Simulation summary

Calculations on Nb5Ni2 (I4/mmm) (on the lattice of Nb5Pd2) with DFT (PBEsol) yield a theoretical band gap of 0.00 eV. With HSE06 hybrid DFT, we obtain for ScAgZn2 (Fm-3m) a theoretical band gap of 0.00 eV. With HSE06 hybrid DFT, we obtain for In3Al3As4P2 (Cm) a theoretical smallest direct gap of 1.676 eV. With BEEF-vdW, we obtain for CuTlSe2 (P-4m2) a formation energy of -0.21 eV per atom. Measurements on CuTlSe2 (I-42d) find a formation enthalpy of -97.91 kJ/mol (298 K, EMF). Calculations on PdPtGe (P63mc) with DFT-LDA yield a volume of 15.4 Å³ per atom. With PET-OMat-S (machine-learned potential), we obtain for Li3In (I4/mmm) a bulk modulus of 24 GPa. With r2SCAN meta-GGA, we obtain for Na2IrF6 (P-31m) (at 2.5 GPa) a change in volume of -4.354 %. Calculations on Zr4HfCrN6 (C2/m) with HSE06 hybrid DFT yield a theoretical band gap of 0.00 eV. With HSE12s, we obtain for AuIn2SnBi (P3m1) (+3% biaxial strain in the (0001) plane, other dimensions held) a density of states within about 0.2 eV of the Fermi level of 0.407 states/eV per atom. Calculations on Sc6Co3AsP2 (C2) with DFT (PBEsol) yield a volume of 16.3 Å³ per atom. Calculations on Co3Pt2 (P-3m1) with WC yield a net magnetic moment of 1.08 μB per atom. With DFT (PBEsol), we obtain for TaNbMn (Imma) (spins alternating (110) planes) a volume of 15.4 Å³ per atom. Calculations on Mn4Pt5 (I4/mmm) with PET-OMat-S (machine-learned potential) yield an elastic constant C44 of 68.26 GPa, a Poisson's ratio (Hill average) of 0.338, a longitudinal speed of sound in a polycrystal of 3.821 km/s, a transverse speed of sound in a polycrystal of 1.891 km/s and an elastic Debye temperature of 255.7 K. Calculations on CrPt6Ga (P4/mmm) with OFR2 (remark: doubtful: it includes the strain energy of another functional's geometry) yield a formation energy of -0.34 eV per atom. With MS1, we obtain for Au2CuIn (I4/mmm) a formation energy of -0.13 eV per atom. Calculations on LiPd2In (Fm-3m) (on the lattice of ZrPd2In) with HSE06 hybrid DFT yield a theoretical band gap of 0.00 eV.